Calculations on the reaction C8H18O3P* + H2O → OctPO3H2 + OH* at a full inhibitor layer of octylphosphonic acid (bound by OctPO3H2 → PC8H18O3* + ½ H2; 5.7 per nm²) on pristine Ru(0001) (surface cell area 1.57 nm²) with optB88-vdW//r²SCAN+rVV10 (remark: r2SCAN+rVV10 missed its lab check on layers' densities and losses; other bonds change too) yield a ΔE_rxn (separated reactants → separated products) of 2.22 eV. Calculations on the reaction [C2H5S]* + Ru(EtCp)2 → EtCp* + [C2H5S]Ru(EtCp) (Ru(EtCp)2 = bis(ethylcyclopentadienyl)ruthenium) at a full inhibitor layer of diethyl disulfide (bound by Et2S2 → 2 C2H5S*; 2.8 per nm²), less one molecule per cell, on clean TiN(100) (surface cell area 1.78 nm²) with rev-vdW-DF2//r²SCAN+rVV10 (remark: not checked against measurements) yield a ΔE_rxn (separated reactants → separated products) of 2.10 eV.